Calculated properties

At the HSE03 level, Te$_3$O$_4$ (Pmmm) (external pressure of 4 GPa) shows a calculated energy gap of 0.37 eV.
According to SevenNet-0 (machine-learned potential), Ag2TaNbO6 (R-3) (remark: without LO-TO splitting) has a top zone-centre optical mode of 892 cm^-1.